DFT results

Q: What does DFT-PBEsol give for MgZnSi2O6 (Cm) (remark: doubtful: the cell and its end members may not have kept one structure)?
A: The energy relative to the composition-weighted average of MgSiO3 and ZnSiO3 in their C2/m forms is 10.41 meV atom⁻¹.